{"formula": "In2AlN3", "case": "(100) slab, ~10 Å thick, indexed on the ordered crystal's axes, outermost In replaced by Ga", "xc": "DFT-PBE", "ionization potential [eV]": 5.53}
{"formula": "ordered Sr0.5Ca0.5Pb3", "sg": "P4/mmm", "xc": "DFT-PBE", "volume [Å³ per atom]": 31.4}
{"formula": "chalcopyrite CdGeAs2", "sg": "I-42d", "case": "(110) surface, 8.4 Å film", "xc": "PBEsol+D3(BJ)", "electron affinity [eV]": 4.34}
{"formula": "Fe3CoB2", "sg": "Fmm2", "case": "(110) face, 5.4 Å slab", "xc": "DFT-PBE", "mean distance to the nearest neighbour [Å]": 2.057, "distance between the film's outermost nuclei [Å]": 4.712, "shortest distance between two atoms [Å]": 1.971}
{"formula": "WReSe4", "sg": "Cm", "case": "two-dimensional crystal, 3 ML", "xc": "PBE+D3(BJ)", "mean distance to the nearest neighbour [Å]": 2.515, "height between the outermost atoms [Å]": 16.47, "mean spacing of the layers [Å]": 6.434}
{"formula": "Bi2Sb2SeSTe4", "case": "neutral vacancy on the Te sublattice (site 4 of 4) in a sheet, 20-site supercell, all Δμ = 0 relative to the elemental phases", "xc": "RPBE+D3", "remark": "doubtful: it includes the strain energy of another functional's geometry", "formation energy [eV]": 1.37}
{"formula": "Zr2SnSiO8", "sg": "I-4m2", "xc": "DFT-PBE", "bulk modulus [GPa]": 186}
{"formula": "LaSi2NbO8", "sg": "I-4m2", "xc": "DFT-PBEsol", "formation energy [eV per atom]": -2.88}